Simulation summary

| formula | symmetry | case | functional | result |
|---|---|---|---|---|
| HfZrAg | P4/mmm | - | r²SCAN | K_0 115 GPa |
| GaBN2 | P3m1 | (0001) in-plane biaxial strain of -1% | DSH | calculated E_g (direct) 5.174 eV |
| LaLuP2 | P4/mmm | P2/m order with 67% unlike pairs | r²SCAN | density of electronic states g(E) within roughly 0.4 eV on either side of the Fermi level 0.110 states/eV per atom; total-energy difference E − E(ordered R-3m) 72.86 meV atom⁻¹ |
| Pt4NiCu5 | C2/m | - | GGA-PBEsol | atomic volume 12.8 Å³ per atom |